compound  space group  method  result
Hf3TiRh2  P4/mmm, no. 123  PET-MAD-S 1.6 (machine-learned potential)  Voigt–Reuss–Hill shear modulus 43.77 GPa; Young's modulus (Voigt–Reuss–Hill average) 117.8 GPa; elastic constant C11 181.1 GPa; elastic constant C12 130.6 GPa; elastic constant C13 101.3 GPa; elastic constant C33 139.6 GPa
Ba3CaSn2Bi2  Fmmm  PET-OMat-S (machine-learned potential)  Voigt–Reuss–Hill shear modulus 10.57 GPa; Young's modulus (Voigt–Reuss–Hill average) 28.15 GPa; maximum phonon frequency at Γ (simulation cell) 125.9 cm⁻¹; isotropic Poisson ratio (VRH) 0.331; v_L (polycrystal) 2.581 km/s; polycrystalline transverse sound velocity 1.297 km/s
MgScSi2  P4/mmm, no. 123  MACE-MPA-0 (machine-learned potential)  Voigt–Reuss–Hill shear modulus 44.91 GPa; Young's modulus (Voigt–Reuss–Hill average) 112.7 GPa; elastic constant C11 110.9 GPa; elastic constant C12 51.03 GPa; elastic constant C13 52.96 GPa; elastic constant C33 162.4 GPa
MgNaAgSnS4  I-4  DFT (PBEsol)  Voigt–Reuss–Hill shear modulus 11.63 GPa; Young's modulus (Voigt–Reuss–Hill average) 32.21 GPa; elastic constant C11 56.83 GPa; elastic constant C12 43.32 GPa; elastic constant C13 41.54 GPa; elastic constant C33 53.80 GPa